Calculated properties

Q: What does HSE06 give for Rb3K3Pd3SiC5 (P31m) (close pair)?
A: The a-axis lattice constant is 9.307 Å, the c lattice constant is 11.22 Å and the shortest Si···Si pair distance d_min is 1.997 Å.

Q: What does HSE06 give for Hf4SiN2 (Cmcm)?
A: The DOS within ~0.4 eV of E_F is 0.292 states/eV per atom.

Q: What does HSE06 give for the (110) face of Ca3Mg2Al (P4/mmm) (slab thickness = 10.8 Å)?
A: The calculated bandgap is 0.00 eV.

Task: estimate the PBEsol result for neutral Pd on the Fe site (Pd_Fe) in FePt6Pd (P4/mmm) (pure-element reservoirs, 32-atom supercell).
Answer: ΔE_f 0.87 eV

Task: estimate the PBEsol result for a substitutional N impurity at the C site (N_C) in molybdenum boron carbide (Cmcm) (site fraction 1/8).
Answer: DOS within ~0.4 eV of E_F 0.385 states/eV per atom

Task: estimate the r²SCAN result for Zr2AgS4 (I41/amd).
Answer: a-axis lattice constant 7.569 Å and c lattice constant 10.76 Å

Q: What does r²SCAN give for Pb4S3Se (P-1)?
A: The a-axis lattice constant is 4.259 Å, the lattice constant b is 9.526 Å and the c lattice constant is 11.27 Å.

Q: What does r²SCAN give for La8PdSn2 (C2/m) (remark: doubtful: it relaxed to a cell whose proportions differ from the given one's by over 8%; without LO-TO splitting)?
A: The top zone-centre optical mode is 134 cm⁻¹.

Q: What does HSE06 give for Nb2Mo2Co3 (P3m1)?
A: The calculated bandgap is 0.00 eV.

Q: What does BEEF-vdW give for Sr4Ag4TeS3Br4 (I4mm)?
A: The direction-averaged hole mass m_h (harmonic mean) is 0.738 m_0.

Task: estimate the HSE06 result for neutral Rh on the La site (Rh_La) in La2Rh3Au (R-3m) (supercell size: 24 atoms).
Answer: DOS within ~0.4 eV of E_F 0.511 states/eV per atom

Q: What does r²SCAN give for neutral interstitial Ga (Ga_i) in Ga2Al3BAs6 (Cm) (pure-element reservoirs, 72-atom supercell)?
A: The ΔE_f is 1.49 eV.